{"formula": "Sr2Sn2Bi", "sg": "Cmmm", "xc": "PET-OMAD-S (machine-learned potential)", "formation energy per atom [eV atom⁻¹]": -0.66}